DFT results

According to the Boltzmann equation for a metal (on r²SCAN's electron-phonon coupling, with PBEsol's spin-orbit correction), rhombohedral Zr<sub>2</sub>TaC [R-3m] has a mean free path of electrons at 300 K in r2SCAN, with any correction for spin-orbit coupling of 2.2 nm, a phonon-limited resistivity at 300 K of 56.65 μΩ cm, a resistivity at 300 K of a square wire 8 nm wide in r2SCAN, with any correction for spin-orbit coupling of 41.3 μΩ cm, a Drude lifetime of the electrons at 300 K in r2SCAN, with any correction for spin-orbit coupling of 4.9 fs, a ratio of the highest to the lowest resistivity by direction in r2SCAN, with any correction for spin-orbit coupling of 2.42 and a phonon-limited resistivity at 300 K along the best direction in r2SCAN, with any correction for spin-orbit coupling of 34.51 μΩ cm.
According to phonons alone in r²SCAN, at 300 K, cubic ZnIn<sub>5</sub>O<sub>8</sub> [F-43m] has a mean free path of electrons at 300 K in r2SCAN, with any correction for spin-orbit coupling of 17.5 nm and a phonon-limited resistivity at 300 K of 25.77 μΩ cm.
At the phonons alone in r²SCAN, at 300 K level, tetragonal LaRuSi [P4/nmm] shows a mean free path of electrons at 300 K in r2SCAN, with any correction for spin-orbit coupling of 3.1 nm and a phonon-limited resistivity at 300 K of 53.08 μΩ cm.
At the phonons alone in r²SCAN, at 300 K level, Sc3SiS2 [Immm] shows a mean free path of electrons at 300 K in r2SCAN, with any correction for spin-orbit coupling of 11.1 nm and a phonon-limited resistivity at 300 K in r2SCAN, with any correction for spin-orbit coupling of 17.29 μΩ cm.
At the phonons alone in r²SCAN, at 300 K level, L12 Ni3Ge [Pm-3m] shows a mean free path of electrons at 300 K in r2SCAN, with any correction for spin-orbit coupling of 10.3 nm and a phonon-limited resistivity at 300 K in r2SCAN, with any correction for spin-orbit coupling of 37.79 μΩ cm.
At the phonons alone in r²SCAN, at 300 K level, tetragonal CaMg<sub>8</sub>Al<sub>4</sub> [I4/mmm] shows a mean free path of electrons at 300 K in r2SCAN, with any correction for spin-orbit coupling of 11.1 nm and a phonon-limited resistivity at 300 K of 14.27 μΩ cm.
At the phonons alone in r²SCAN, at 300 K level, trigonal CaGaGe [P3m1] shows a mean free path of electrons at 300 K in r2SCAN, with any correction for spin-orbit coupling of 2.8 nm and a phonon-limited resistivity at 300 K in r2SCAN, with any correction for spin-orbit coupling of 82.02 μΩ cm.
According to the Boltzmann equation for a metal (on r²SCAN's electron-phonon coupling, with PBEsol's spin-orbit correction), rhombohedral Y<sub>2</sub>SiTe [R-3m] has a mean free path of electrons at 300 K in r2SCAN, with any correction for spin-orbit coupling of 25.2 nm, a phonon-limited resistivity at 300 K in r2SCAN, with any correction for spin-orbit coupling of 33.78 μΩ cm, a Drude lifetime of the electrons at 300 K of 46.1 fs, a ratio of the highest to the lowest resistivity by direction in r2SCAN, with any correction for spin-orbit coupling of 1.23 and a phonon-limited resistivity at 300 K along the best direction in r2SCAN, with any correction for spin-orbit coupling of 31.70 μΩ cm.